SiOCH, modeled as methylated amorphous SiO2 with 2.8 Si-CH3 and 1.4 OH per nm², H2 adsorbed on a full inhibitor layer of hexafluoroacetylacetone (enol) (bound by Hhfac + OH* → C5HO2F6* + H2O; 0.7 per nm²), slab cell with a surface area of 1.45 nm²; transition-state theory on ωB97M-V//r2SCAN+rVV10 (remark: r2SCAN+rVV10 missed its lab check on layers' densities and losses; one patch of a glass that a learned potential made; the slab may have a lower form); log10 of the rate constant of molecular desorption in s⁻¹ (150 °C) 12.6; log10 of the rate constant of molecular desorption in s⁻¹ (250 °C) 12.5; log10 of the rate constant of molecular desorption in s⁻¹ (350 °C) 12.5; log10 of the rate constant of molecular desorption in s⁻¹ (450 °C) 12.4